At the DFT (LDA) level, (Sr, Ti) co-doped layered hexagonal GaN with 8.33% Sr and 8.33% Ti on the cation sites, layers held flat (zero stress, one Ga40Sr4Ti4N48 special quasirandom structure (SQS)) (remark: not checked against measurements) shows an a-axis length of 3.376 Å and a unit-cell parameter c of 4.629 Å.
According to rev-vdW-DF2, the band of the Mo-Cl stretch of Cl bonded to Mo (mixed with the motion of the slab's own bonds; one mode per cell) at the reacting site after the step Si-H* + MoCl5 → Si-MoCl4* + HCl on Si(100)-(2×1), with one H on each dimer atom (1.2 nm² cell) (remark: not checked against measurements; the product may have lower forms; less sure, as it couples to atoms that were held) has an IIR per cell (E ⊥ surface) of 0.0 km/mol.
According to DFT (LDA), calcium- and silicon-codoped wurtzite AlN, with 8.33% and 8.33% of cation sites occupied, respectively ((0001) layer biaxially strained by -1%, one Al40Ca4Si4N48 quasirandom cell, no configurational averaging) (remark: not checked against measurements) has an open-circuit LA velocity along c, vL^D of 10.50 km/s.
At the ωB97X-D3(BJ) level, gaseous TaCl3Br2⁺ (doublet, rearranged, cation of: dibromotrichlorotantalum) shows a shortest Ta–Cl interatomic distance of 2.205 Å and a shortest Ta–Br interatomic distance of 2.521 Å.
At the r²SCAN+rVV10 level, Zr(OiPr)4 adsorbed on hydroxylated α-Al2O3(0001), with 15.3 bridging OH per nm² (coverage 0.73 per nm², intact) shows a deformation energy of the surface of 0.43 eV, an adsorbate contribution to the deformation energy of 0.68 eV, an E_int between the deformed adsorbate and surface of -3.18 eV and a nonlocal dispersion contribution to the adsorption energy of -0.99 eV.
According to DFT-r2SCAN, N at the asymmetric 60° grain boundary (-9 3 4)/(-5 -1 20) in C11b MoSi2 (lowest-energy configuration found, 3.32 solute atoms/nm²) (remark: not checked against measurements; the solute changed the boundary's structure) has an avg. per-solute segregation energy (ref. ground-state site in bulk MoSi2, negative = attractive) of -3.51 eV.
At the DFT (LDA) level, the perovskite compound LaAlO3 ((111) film at 0% biaxial strain, space group Imma, pseudocubic axes a ≤ b ≤ c, single domain at 0 K and fixed strain) (remark: not checked against measurements) shows a smallest principal value of the zero-frequency dielectric tensor of 24.1, an intermediate principal static relative permittivity of 25.1 and a max. principal static k-value of 27.2.
According to LDA + Landauer transport, Co at the Σ7 (321)[-111] symmetric tilt grain boundary in fcc Rh (substituting for Rh, 3.7 solute atoms per nm²) (remark: the same calculation in r2SCAN missed its lab check on pure metals' clean boundaries; what a magnetic solute adds depends strongly on the functional; may not be converged) has an impurity-induced excess boundary resistance (resistance × area) of -0.031 fΩ m², an area-specific resistance of 0.475 fΩ m², a mean reflection coefficient for electrons of 52.2 % and a Landauer conductance per unit area of 1.099 ×10¹⁵ S/m².
According to r²SCAN+rVV10, an isolated Cu adatom on Ir(111) covered with 0.25 ML of S (remark: the added element's arrangement is assumed) has a dTS(ad–S), shortest, lowest-barrier hop of 2.20 Å, an adatom z coordinate at the saddle point of the easiest hop, with the clean surface's topmost atom at z = 0 of 0.36 Å, a Bader charge at the saddle point of the lowest-barrier hop of 0.43 e and an adatom spin moment magnitude (Hirshfeld) at the lowest-barrier hopping saddle point of 0.00 μB.
According to B2GP-PLYP-D3(BJ)//ωB97X-D3(BJ), gaseous WFCl3⁻ (quartet, anion of: trichlorofluorotungsten) (remark: the doublet is spin-contaminated, so the true gap may differ much) has a ΔE_elec (doublet − quartet) of 0.34 eV.
At the DFT-r2SCAN level, polar o-Hf0.5Zr0.5O2 with 6.25% of the cations replaced by Ga and 1.56% of the O sites left vacant as compensation ((001) film, -1% biaxial strain, Hf15Zr15Ga2O63 SQS cell, homogeneous polarization switching via the tetragonal phase) (remark: the same calculation in r2SCAN+rVV10 missed its lab check; real films switch at far lower fields) shows a forward intrinsic coercive field (maximum-slope estimate from the switching path) of 11.2 MV/cm and an intrinsic coercive field from the maximum slope of the switching path, backward of 6.4 MV/cm.
According to DFT-r2SCAN, an O atom (bonded to 1 In and 3 Zn; 2.84 Å from the defect) at an O vacancy holding one H (charge +1; as H on metal; the missing O was bonded to 1 In and 3 Zn; nearest metals Zn at 1.7 Å, In at 2.1 Å, Zn at 2.2 Å, Zn at 2.5 Å and Zn at 3.1 Å) in amorphous In-Zn-O with In:Zn = 1:3 (remark: not checked against measurements; a learned potential made the glass; without the cell's charged background, about 0.2 eV higher per unit of positive charge; with the core hole its sign may differ) has an initial-state chemical shift of the O 1s binding energy from its mean in the defect-free film of 0.19 eV and an initial-state ΔBE(O 1s) vs. the same atom without the defect of 0.25 eV.
According to harmonic transition-state theory on rev-vdW-DF2, the surface dissociation step NH2NH* + * → NH2N* + H* on N/Ti-terminated TiN(100) (remark: this method missed its lab check on barriers) has a log10 k_fwd (s⁻¹) at 200 °C of -2.5, a log10 k_fwd (s⁻¹) at 300 °C of 0.1, a log10 k_fwd (s⁻¹) at 400 °C of 1.9 and a log10 of the reverse rate constant in s⁻¹ at 300 °C, per site at unit coverages of 9.3.
According to optB88-vdW//r²SCAN+rVV10, the reaction N-H* + MoO2Cl2 → N-MoO2Cl* + HCl on AlN(0001) fully covered by NH2 and NH3 in a 3:1 ratio, one per top Al site (1.00 nm² of surface per supercell) (remark: not checked against measurements; other bonds change too; the polar slab has an unscreened field) has an overall reaction energy, separated reactants to separated products of -0.26 eV.
At the transition-state theory on HSE06-D3(BJ)//r²SCAN+rVV10 level, H2 adsorbed on amorphous MoO3 with 4.1 OH per nm² (a model of molybdenum's native oxide), carrying the product of Mo(CO)6 → Mo(CO)5* + CO (1.46 nm² of surface per supercell) (remark: not checked against measurements; one patch of a glass that a learned potential made; the precursor's own reaction is doubtful) shows a decadic logarithm of the molecular desorption rate constant in s⁻¹ at 150 °C of 12.3, a decadic logarithm of the molecular desorption rate constant in s⁻¹ at 250 °C of 12.5, a decadic logarithm of the molecular desorption rate constant in s⁻¹ at 350 °C of 12.7 and a decadic logarithm of the molecular desorption rate constant in s⁻¹ at 450 °C of 12.7.
At the harmonic transition-state theory on RPBE//rev-vdW-DF2 level, the reaction Al(CH3CH(CH2)CH3)3* → Al(CH3CH(CH2)CH3)2* + CH3CH(CH2)CH3* on Al-terminated θ-CuAl2(001) precovered with 15.9 Al per nm² (slab area 1.83 × 10⁻¹⁴ cm² per cell) (remark: the surface itself rearranges; no saddle was found on the path; may be too fast, as any rise to the separated fragments isn't counted) shows a log10 of the probability of reaction per surface impingement from the gas at 300 °C of -8.6.
At the scalar-relativistic CCSD(T) level, an isolated pair of neutral Al and La atoms (lowest electronic state found, relative to the separate atoms) (remark: not checked against measurements) shows a two-body interaction energy at 0.7 Å separation of 473.2 eV, a two-body interaction energy at 0.8 Å separation of 296.2 eV, a two-body interaction energy at 0.9 Å separation of 196.4 eV, a two-body interaction energy at 1 Å separation of 137.1 eV, a two-body interaction energy at 1.1 Å separation of 98.21 eV and a two-body interaction energy at 1.2 Å separation of 70.21 eV.
According to r²SCAN-D4//ωB97X-D3(BJ), gas-phase negative ion formation via e⁻ + IrF(CO) → Ir(CO) + F⁻ (remark: not checked against measurements) has a thermodynamic threshold energy at 0 K of 1.05 eV.
At the one-shot HSE06 on r²SCAN+rVV10 orbitals and geometries level, a free-standing (112) film of 8 cation layers cut from tetragonal (P42/nmc) ZrO2 (indexed on a 3.6 × 3.6 × 5.2 Å cell, with 1 NH3 taken up on each face per 37 Å² cell) (remark: this method missed its lab check; it may have no barrier to the lower form; sensitive to the arrangement of H; only metastable; the k-mesh can miss a band edge) shows an ionization energy from the bulk VBM at the surface with the higher vacuum level of 8.13 eV and an IP (bulk VBM, lower-vacuum-level side) of 7.99 eV.
According to PBE0-D3(BJ), gaseous SnCl3(NHEt) has a dipole moment of the molecule, μ of 3.12 D, an energy of the highest-lying occupied molecular orbital of -7.69 eV, a calculated E_LUMO − E_HOMO of 5.40 eV, a vibrational zero-point energy of 226.4 kJ/mol, a molar entropy under standard conditions of pressure, 298 K of 444 J/(mol K) and a harmonic ν̃ of the most intense IR band of 388 cm⁻¹.
At the DFT (LDA) level, the Mn-doped (11-23)[1-100] symmetric tilt grain boundary in hcp Ru (substitutional (Ru replaced), solute loading 1.21 atoms per nm²) shows a magnetic moment of the Mn solute of 2.90 μB.
At the HSE06 on r²SCAN+rVV10 geometries level, monoclinic (P21/c) ZrO2 with Fe on 12.5% of the cation sites and compensating vacancies on 3.12% of the O sites (stress-free, one quasi-random Zr28Fe4O62 cell) (remark: not checked against measurements) shows an energy relative to the polar orthorhombic Pca2_1 phase of -44.4 meV per formula unit.
According to r²SCAN on r²SCAN+rVV10 geometries, a slab model of the monoclinic Hf0.5Zr0.5O2 (-101) surface (P21/c, free-standing, 8 cation layers) (ordered in alternate Hf and Zr planes, 2×1 simulation cell, zero adsorbate coverage) (remark: not checked against measurements) has a surface formation energy (mean of both faces) of 1.5 J/m2, a relative energy with the bulk monoclinic (P21/c) phase set to zero of 417.4 meV per cation and an absolute difference in E_vac between the top and bottom surfaces of 0.00 eV.
At the harmonic transition-state theory on rev-vdW-DF2 level, Al(CH3)2Br* dissociation into Al(CH3)Br* and CH3* on W(110) (remark: this method missed its lab check on barriers; a bond is so stretched that an adsorbate may be little more than its pieces; no saddle, as the path falls straight to the products; a reactant or product has no intact minimum) shows a log10 of the reverse rate constant in s⁻¹ at 300 °C, per site at unit coverages of 8.2.